First-principles data

Crystal; Symmetry; Case; Method; Remark; Length of the most stretched Ti–Ti bond at 17.5% shear strain [Å]; Length of the most stretched Ti–Ti bond at 21% shear strain [Å]; Length of the most stretched Ti–Ti bond at 24.5% shear strain [Å]; Length of the most stretched Ti–Ti bond at 28% shear strain [Å]; Length of the most stretched Ti–Ti bond at 29.8% shear strain [Å]
pentatitanium trisilicide; P63/mcm; Mn5Si3-type structure, in shear on (01-10) along [2-1-10], other stresses relaxed; r²SCAN; run without spin, though a magnetic state lies lower at the highest stress; 3.488; 3.563; 3.635; 3.689; 3.691